{"formula": "α-Al2O3", "sg": "R-3c", "case": "C-on-O substitution, total magnetization (μB): 1 for q = -1, 0 for q = -2, metastable minimum for q = -1", "xc": "HISS", "remark": "this method missed its lab check", "(−2/−1) double acceptor level above the valence band [eV]": 4.92, "(−2/−1) double acceptor level below the conduction band [eV]": 4.52}
{"formula": "hydroxylated monoclinic HfO2(-111), with 2.3 terminal OH and 2.3 bridging OH per nm²", "case": "O atom (in C6H14O2Ti; bonded to C and Ti) of the adsorbed product of the step O-H* + O-Ti(OiPr)3* → (O)2Ti(OiPr)2* + iPrOH (earlier: Ti(OiPr)4 binds at O-H and loses OiPr as iPrOH), coverage 0.76 per nm²", "xc": "HSE06 ΔSCF on r2SCAN+rVV10 geometries", "remark": "its lab check passed, but had no case like this; the product may have lower forms", "O 1s binding energy (referenced to the vacuum level of the adsorbate-free surface, calibrated to one measured line) [eV]": 536.22, "O 1s chemical shift referenced to the substrate's own O 1s line [eV]": 1.03}
{"formula": "AlCpI2 adsorbed on Al-terminated Ni2Al3(10-11)", "xc": "optB88-vdW//rev-vdW-DF2", "remark": "the same calculation in rev-vdW-DF2 missed its lab check; an adsorbate's ring lies on the surface, and has nearly left its metal; some starts fell apart, so it may be short-lived", "E_ads (negative if bound) [eV]": -2.91, "formation energy (reference phases: Al(s), CH4(g), HI(g), H2(g)) [eV]": 0.77}
{"formula": "the reaction SiH3SiHSiH3* → SiH3SiH* + SiH3* on Si/Ti-terminated Ti5Si3(0001)", "xc": "harmonic transition-state theory on RPBE//rev-vdW-DF2", "remark": "the program warned about an electronic state; the barrier may be far too high, as the top wasn't joined to the reactant; no saddle, as the path falls straight to the products", "log10 kf(200 °C) in s⁻¹": 7.5, "log10 kf(300 °C) in s⁻¹": 8.4, "log10 kf(400 °C) in s⁻¹": 9.0, "base-10 logarithm of the per-site reverse rate constant in s⁻¹ at 300 °C and unit coverages": -0.1}
{"formula": "amorphous In-Zn-O with In:Zn = 2:1", "case": "O atom (bonded to 1 In and 3 Zn; 3.43 Å from the defect) at an O vacancy (charge +2; the missing O was bonded to 3 In and 1 Zn; nearest metals In at 2.3 Å, Zn at 2.4 Å, In at 2.7 Å, In at 2.8 Å and In at 3.0 Å)", "xc": "LAK on r2SCAN geometries", "remark": "such values missed their lab check; a learned potential made the glass; includes a lasting rearrangement of the glass", "¹⁷O quadrupole coupling constant (C_Q) [MHz]": 1.83}
{"formula": "hexagonal La2O3", "case": "F–Hf defect pair (F_O–Hf_La), most favourable atomic arrangement for each defect charge", "xc": "HSE", "remark": "the supercell may bias an open shell's anisotropy; unreliable, as a carrier is only weakly bound; not checked against measurements", "(+1/-1) charge transition level above the VBM at -1.5% hydrostatic volume change [eV]": 4.804, "(+1/-1) charge transition level above the VBM at +1.5% hydrostatic volume change [eV]": 4.763, "ε(+1/-1) − E_VBM at +2% biaxial (001) strain [eV]": 4.599, "Fermi level above EV at which the stable charge state changes between +1 and -1, for the lowest-energy defect orientation at -1% strain under uniaxial stress along [100] [eV]": 4.756, "Fermi level above EV at which the stable charge state changes between +1 and -1, for the lowest-energy defect orientation at +1% strain under uniaxial stress along [100] [eV]": 4.756}
{"formula": "clean AlN(10-10)", "case": "ordered monolayer of the amine C18H39N (R-NH2 → RNH2*, R = octadecyl), coverage 2.59 molecules nm⁻², 2 per surface cell", "xc": "rev-vdW-DF2", "remark": "this kind of calculation missed its lab check; such tilts were far too large; protons moved, so the layer isn't quite the equation's product", "tail tilt ⟨θ⟩ from the surface normal [deg]": 62}
{"formula": "BeSe", "sg": "F-43m", "case": "shear plane (111), shear direction [11-2], remaining stresses zero", "xc": "r²SCAN", "relative volume change at 21% shear strain [%]": -0.4, "relative volume change at 24.5% shear strain [%]": -0.7, "relative volume change at 28% shear strain [%]": -0.9, "relative volume change at 31.5% shear strain [%]": -1.2, "relative volume change at 35% shear strain [%]": -1.6, "relative volume change at 38.5% shear strain [%]": -1.9}
{"formula": "amorphous HfO2 with an amorphous La2O3 overlayer", "case": "O atom (bonded to 3 La at 2.26 to 2.56 Å; 2.4 Å from the defect's centre; 5.3 Å into the amorphous La2O3 from the interface) at an O vacancy (charge +1; spin moment 1 μB; 3.5 Å into the amorphous La2O3 from the interface) in a stack", "xc": "r2SCAN ΔSCF on HSE06 geometries", "remark": "atoms' shifts narrowly missed their lab check; one small model of the interface; the mean of any spin-split line", "O 1s BE shift vs. the same atom without the defect [eV]": 0.07}
{"formula": "aqueous cleavage of the Si-N bond of SiCl(OH)2-NHSiH3 (a cluster model of nitride with leftover Cl) by HF with H3PO4", "case": "3 additional explicit water molecules, 1 M preassociated etchant, alternative associative pathway, not the lowest path found", "xc": "ωB97M-V/C-PCM//B3LYP-D4", "remark": "this method missed its lab check; ωB97M-V's Si-N barriers are far below those from measured etch rates", "free energy of activation ΔG_act (25 °C, max. rise from reactants or any prior minimum) [kJ mol⁻¹]": 52.1}
{"formula": "monoclinic O2Zr", "case": "Ga–Ga defect pair (Ga_Zr–Ga_Zr), charge -1, spin 1/2, about C1 symmetry, nucleus: Zr with 7 O at 2.03 to 2.29 Å, 2.2 Å from the atom with the most spin", "xc": "HSE", "remark": "this charge is never the stable one; the isotropic part is numerically unsure by about 3 MHz; the isotropic part lacks core polarization", "⁹¹Zr hyperfine interaction tensor eigenvalue closest to zero [MHz]": -0.08, "A(⁹¹Zr) principal value (middle in magnitude) [MHz]": 3.43, "largest-magnitude principal value of the ⁹¹Zr hyperfine tensor [MHz]": 4.17}
{"formula": "oxygen vacancy near the a-ZrO2/a-Al2O3 interface", "case": "0.6 Å into the amorphous ZrO2 from interface 1, total charge +2, reaction: H in the O vacancy + H on a nearby anion → the vacancy + H2", "xc": "HISS + transition-state theory with a kT/h prefactor", "remark": "one path at one site in one model; the vacancy has moved by the end; the products have a lower arrangement; not checked against measurements", "log10(k_rev/s⁻¹) with zero-point energy correction at 125 °C": -1.5, "log10(k_rev/s⁻¹) with zero-point energy correction at 400 °C": 4.6}